## an O vacancy near the interface of amorphous Al2O3 on β-Ga2O3(-201), 3.3 Å into the β-Ga2O3 from interface 1, at a site bonded to 3 Ga
DFT-HSE06 results
remark: one site in one model; a metastable level; this method missed its lab check; includes rebonding
vertical level above valence band of β-Ga2O3 (charge +1 to 0): 4.13 eV
relaxation energy after the vertical transition (charge +1 to 0): 1.26 eV
vertical level above valence band of β-Ga2O3 (charge 0 to +1): 0.91 eV
relaxation energy after the vertical transition (charge 0 to +1): 1.95 eV
mass-weighted displacement ΔQ between the charge states (+1/0): 6.7 amu^½ Å